According to r²SCAN+U, ordered Ba0.5Sr3.5CoFe3O12 in #38 has an electric field gradient (EFG) Vzz at barium nuclei of 0.71 ×10²¹ V/m², a barium electric field gradient (EFG) asymmetry parameter of 0.42, an abs(CQ) for Ba of 4.08 MHz, a max. NQR freq. (Ba) of 2.10 MHz, an electric field gradient (EFG) Vzz at cobalt nuclei of 17.0 ×10²¹ V/m² and a cobalt electric field gradient (EFG) asymmetry parameter of 0.03.
According to DFT-r2SCAN, ZrRuZn4 in F-43m has an electric field gradient (EFG) Vzz at zirconium nuclei of 0.00 ×10²¹ V/m², an electric field gradient (EFG) Vzz at ruthenium nuclei of 0.00 ×10²¹ V/m², an electric field gradient (EFG) Vzz at zinc nuclei of -1.17 ×10²¹ V/m², a zinc electric field gradient (EFG) asymmetry parameter of 0.00, an abs(CQ) for Zn of 3.44 MHz and a max. NQR freq. (Zn) of 1.03 MHz.
At the r²SCAN+rVV10 level, C8H2O4Cl4 in #14 shows an electric field gradient (EFG) Vzz at hydrogen nuclei of 2.44 ×10²¹ V/m², a hydrogen electric field gradient (EFG) asymmetry parameter of 0.11, an abs(CQ) for H of 0.169 MHz and a max. NQR freq. (H) of 0.131 MHz.
According to DFT-r2SCAN, Sc2Ru5SiB2 in P4/mbm has an electric field gradient (EFG) Vzz at scandium nuclei of -3.17 ×10²¹ V/m², a scandium electric field gradient (EFG) asymmetry parameter of 0.73, an abs(CQ) for Sc of 16.8 MHz, a max. NQR freq. (Sc) of 3.40 MHz, an electric field gradient (EFG) Vzz at silicon nuclei of 2.88 ×10²¹ V/m² and a silicon electric field gradient (EFG) asymmetry parameter of 0.00.
According to r²SCAN+U, GaWMoO6 in Pc has an electric field gradient (EFG) Vzz at molybdenum nuclei of -10.2 ×10²¹ V/m², a molybdenum electric field gradient (EFG) asymmetry parameter of 0.86, an abs(CQ) for Mo of 5.45 MHz and a max. NQR freq. (Mo) of 1.47 MHz.
At the r²SCAN+rVV10 level, Sr2MnScSe5 in #36 shows an electric field gradient (EFG) Vzz at manganese nuclei of -1.26 ×10²¹ V/m², a manganese electric field gradient (EFG) asymmetry parameter of 0.94, an abs(CQ) for Mn of 10.1 MHz, a max. NQR freq. (Mn) of 2.69 MHz, an electric field gradient (EFG) Vzz at scandium nuclei of 1.02 ×10²¹ V/m² and a scandium electric field gradient (EFG) asymmetry parameter of 0.93.
According to DFT-r2SCAN, NbW5Mo2 in #139 has an electric field gradient (EFG) Vzz at niobium nuclei of -0.49 ×10²¹ V/m², a niobium electric field gradient (EFG) asymmetry parameter of 0.00, an abs(CQ) for Nb of 3.80 MHz, a max. NQR freq. (Nb) of 0.633 MHz, an electric field gradient (EFG) Vzz at molybdenum nuclei of -2.07 ×10²¹ V/m² and a molybdenum electric field gradient (EFG) asymmetry parameter of 0.25.
At the DFT-r2SCAN level, Rh3InSnS2 in #166 shows an electric field gradient (EFG) Vzz at rhodium nuclei of 2.98 ×10²¹ V/m², a rhodium electric field gradient (EFG) asymmetry parameter of 0.42, an electric field gradient (EFG) Vzz at indium nuclei of -27.8 ×10²¹ V/m², an indium electric field gradient (EFG) asymmetry parameter of 0.00, an abs(CQ) for In of 519 MHz and a max. NQR freq. (In) of 86.6 MHz.